First-principles data

According to r²SCAN, Ba3S5SnSr in Cm, monoclinic has a volume of 30.7 Å³/atom.
According to PBEsol, a neutral O interstitial in Ti2Sn in I4/mmm (27-atom cell) has a density of states within about 0.4 eV of the Fermi level of 0.906 states/eV per atom.
According to EV93, the (010) surface of Sc2GaAlN4 in C2/m (7.7 Å film) has a calculated band gap of 1.15 eV.
At the WC level, Ge substituting for Si in Ta5B2Si in Fmmm (1 in 4) (remark: doubtful: it includes the strain energy of another functional's geometry) shows a substitution energy of 0.69 eV.
At the PBEsol level, Ga substituting for Sn (5-fold site) in Ba2Pd4AuSn3 in C222 (1 in 9) shows a density of states within about 0.4 eV of the Fermi level of 0.534 states/eV per atom.
According to vdW-DF-C09, a (11-20) slab of BiLa3S2 in P-3m1, trigonal (8.6 Å film) has a work function of 2.70 eV.
According to PBEsol, Zn replacing Pt (site 1 of 2) in Pt4RhV5 in P4/mmm, tetragonal (12.5% Zn) has a density of states within about 0.4 eV of the Fermi level of 0.937 states/eV per atom.
According to PET-OMAD-S (machine-learned potential), Au2MgSc in P6_3/mmc, hexagonal has a volume of 18.8 Å³/atom.
According to MVS, a sheet of In3GaTeSe3 in Pm (2 layers) has a calculated band gap of 2.03 eV.
According to PBEsol, C2N2Nb3Ta in P-6m2, hexagonal has a calculated band gap of 0.00 eV.
At the DD-r2SCANH level, Ba3Bi2Na3P in P31m, trigonal shows a calculated widest gap near the Fermi level of 1.327 eV and a calculated gap between filled and empty levels of 1.327 eV.
According to HSE06, a (110) slab of Ag2BaSe2SiTe2 in Fmm2, orthorhombic (14.5 Å film) has a surface energy of 0.18 J/m2.
According to HSEsol, a (11-20) slab of Be2MgP2 in P-3m1, trigonal (10.9 Å film) has an electron affinity of 3.57 eV.
At the rev-vdW-DF2 level, a film, in (100) orientation, of RuVW (about 8 Å thick, with Os for the outermost Ru) shows a density of states within about 0.2 eV of the Fermi level of 1.011 states/eV per atom.
According to r²SCAN, Cr replacing Mn in B2CoMn in Pmc2_1, orthorhombic (25% Cr) has a density of states within about 0.4 eV of the Fermi level of 0.521 states/eV per atom, a spin polarisation near the Fermi level of -36.39 %, a net spin moment of the cell of 9.199 μB and a largest spin moment on one atom of 2.269 μB.
According to MACE-MPA-0 (machine-learned potential), BiCu4In3SbSn3 in Pm, monoclinic has an energy of formation of 0.03 eV/atom.
According to r²SCAN, the (100) surface of TiFe2Co5 in I4/mmm (9.6 Å film) (remark: doubtful) has a net moment of 1.69 μB/atom.
At the r²SCAN level, Sb replacing Bi in BiTi6Zn in P-6m2, hexagonal (1 in 6) shows a lattice constant a of 5.815 Å, a lattice constant c of 4.738 Å, a mean distance from the doped site to its 12 nearest neighbours of 2.880 Å and a change in volume per atom of -0.442 %.
According to LAK, As replacing S (next to 4 Mg) in Cd3Mg3S2Se4 in P3m1, trigonal (1 in 8) has a net spin moment of the cell of 1 μB and a largest spin moment on one atom of 0.321 μB.
According to HSE06, Si substituting for Al (9-fold site) in La3NiAl5 in P31m (1 in 15) has a density of states within about 0.4 eV of the Fermi level of 0.415 states/eV per atom.
According to HSE06, IrN3Sr3 in P6_3/m, hexagonal (remark: doubtful: the average over energy may be far from the value at the Fermi level itself, and can even change the other way) has a density of states within about 0.4 eV of the Fermi level of 0.226 states/eV per atom.
According to PET-MAD-S 1.6 (machine-learned potential), Ag4AuBa5 in P4/mmm, tetragonal has an energy of formation of -0.37 eV/atom.
At the HSE06 level, CrSe8V3 in R-3m, rhombohedral shows a largest spin moment on one atom of 3.027 μB.
According to PET-OMat-S (machine-learned potential), BaSb2Zn2 in P4/nmm, tetragonal has a bulk modulus of 44 GPa.